According to ωB97X-D3(BJ), the transition state of the gas-phase ligand exchange Ni(Me-amd)2 + AlH3 → NiH(Me-amd) + AlH2(Me-amd) (singlet path, step 1 of 2; Me-amd: N,N'-dimethylacetamidinate) (remark: spin-contaminated) has a Ni-N distance (bond that the reaction breaks) of 1.97 Å, a Ni-N Mayer bond order (bond that the reaction breaks) of 0.68, a Al-H distance (bond that the reaction breaks) of 1.67 Å, a Al-H Mayer bond order (bond that the reaction breaks) of 0.69, a Ni-H distance (bond that the reaction forms) of 1.82 Å and a Ni-H Mayer bond order (bond that the reaction forms) of 0.28.